Simulation summary

With r²SCAN+rVV10, we obtain for HfTe4 [P21/m] a formation energy of -0.57 eV per atom. With r²SCAN+rVV10, we obtain for Pt2CuSe4 [Fd-3m] a formation energy of -0.34 eV per atom. Calculations on Cd3O2S [Cc] with r²SCAN yield a formation energy of -1.02 eV per atom. Calculations on Rb24Cd7SnI40 [I-4m2] with HSEsol yield a formation energy of -1.30 eV per atom. Calculations on LiSrAl3N4 [P-1] with r²SCAN yield a formation energy of -1.37 eV per atom. With r²SCAN+rVV10, we obtain for TbSO3Cl [Pnma] a formation energy of -2.44 eV per atom. Calculations on Al2Rh5As [Pbam] with r²SCAN yield a formation energy of -0.73 eV per atom. Calculations on La11In20SbO48 [F222] with HSE yield a formation energy of -2.23 eV per atom. With r²SCAN, we obtain for Rh3BaAs2 [C2/m] a formation energy of -0.75 eV per atom. With r²SCAN, we obtain for CoY4Se3 [Pm-3m] a formation energy of -1.41 eV per atom. Calculations on ScAgSe2 [R3m] with r²SCAN yield a formation energy of -1.27 eV per atom. Calculations on Mo8HgCa7Ba8F56 [P1] with r²SCAN+U yield a formation energy of -3.55 eV per atom. Calculations on BeNb2 [I4/mcm] with r²SCAN yield a formation energy of -0.11 eV per atom. With r²SCAN, we obtain for CuY5S4 [C2/m] a formation energy of -1.86 eV per atom. With r²SCAN, we obtain for Th2BiP [R-3m] a formation energy of -1.28 eV per atom. With r²SCAN, we obtain for GaMnGe [Immm] a formation energy of 0.05 eV per atom. With r²SCAN, we obtain for Ni2CoSc4 [R-3m] a formation energy of -0.32 eV per atom. With r²SCAN, we obtain for Cu3Ac2 [Cmcm] a formation energy of -0.16 eV per atom. With r²SCAN, we obtain for AgMg2Sr [Cmcm] a formation energy of -0.20 eV per atom. With r²SCAN+rVV10, we obtain for Mg2TeI2 [R-3m] a formation energy of -1.12 eV per atom. Calculations on SbPO4 (antimony phosphate) [P21/m] with r²SCAN+rVV10 yield a formation energy of -2.07 eV per atom. With r²SCAN, we obtain for AuY5Se4 [I4/m] a formation energy of -1.83 eV per atom. With r²SCAN+rVV10, we obtain for BiTeS [P21/c] a formation energy of -0.20 eV per atom. With r²SCAN, we obtain for Ga2Au2Ba [Pnma] a formation energy of -0.61 eV per atom.